r2SCAN meta-GGA predicts that interstitial H near the interface of Si3N4 on the polar faces of Al0.25Ga0.75N (2.0 Å into the amorphous Si3N4 from interface 2, the N face, (000-1), of Al0.25Ga0.75N against Si3N4, bonded to 1 N at charge +1, bonded to 1 N at charge -1) (remark: one site in one model; shallow levels aren't counted; includes a wider rearrangement of the stack; the defect moves or rebonds away from this site; the H stays a proton, with its electrons on the stack's own atoms) has a stable charge with the Fermi level at the VBM of Al0.25Ga0.75N of 1 e and a stable charge with the Fermi level at the CBM of Al0.25Ga0.75N of -1 e.